Simulation summary

Crystal, Symmetry, Case, Theory, Remark, Result
SrCaPI, R3m, at the lattice parameters of SrCaAsI, HSE12s, -, calculated smallest direct gap 2.669 eV
KAlO₃, P4mm, -, PBEsol, -, "bulk resistivity × MFP, c direction 150.4 10⁻¹⁶ Ω m²"
YMgNS, R-3m, -, LDA, doubtful: it includes the strain energy of another functional's geometry, E_form -1.54 eV/atom
Sr₂K₂NiO₂S₂, I4/mmm, at the lattice parameters of Sr₂K₂NiO₂Se₂, r2SCAN, without LO-TO splitting, highest phonon wavenumber at q = 0 (without LO–TO splitting) 373 cm-1
Si₄C₃Ge, P-43m, "biaxially strained by +3% in the (001) plane, cell otherwise fixed", PBEsol, doubtful, bulk resistivity at room temperature 46.7 μΩ cm
BaSrBiAsO₆, R3, -, r2SCAN, -, volume per atom 14.1 A^3/atom
ordered Zn₀.₇₅Cd₀.₂₅Te, Amm2, -, PBEsol, -, volume per atom 31.0 A^3/atom
Li₂Ga₂Se₃Te, C2, (010)-plane biaxial strain: +1%, PBEsol, -, lowest Γ-point phonon frequency excluding acoustic modes (imaginary reported as negative) 59.75 cm-1; direction-averaged optical dielectric constant 6.510; directionally averaged long-wavelength refractive index 2.551